{"formula": "GeSc2Te4", "sg": "R-3m", "case": "+1.5% biaxial strain in the (0001) plane", "xc": "rVV10", "volume [Å³ per atom]": 30.7}
{"formula": "Hf2ZrMoSe8", "sg": "C2/m", "xc": "BEEF-vdW", "remark": "not the ground state; doubtful: it includes the strain energy of another functional's geometry", "formation energy [eV per atom]": -1.02}